First-principles data

crystal & system & theory & remark & difference of the Ge 2p binding energy from that of gaseous GeH4 (the solid's counted from the valence band maximum of Ge, and the gas's from the vacuum level) [eV] \\
\hline
GeO$_{2}$ on (001) germanium (model 2) & mean line of the regular Ge atoms inside the Ge in a stack & r2SCAN ΔSCF on HSE06 geometries & one small model of the interface & -7.46 \\